## a-SiO2 (4.1 OH/nm²), band of the Hf-N stretch of N bonded to two C and Hf (mixed with the skeletal bend at N bonded to two C and Hf; one mode per cell) at the reacting site after the step O-H* + O-Hf(C5H5)(NMe2)2* → (O)2Hf(C5H5)(NMe2)* + HNMe2 (earlier: HfCp(NMe2)3 binds at O-H and loses NMe2 as HNMe2), 1.5 nm² supercell
r2SCAN+rVV10 results
remark: one small patch, and a learned potential made the glass; the product may have lower forms; less sure, as it couples to atoms that were held
contribution of the assigned motion to the band: 40 %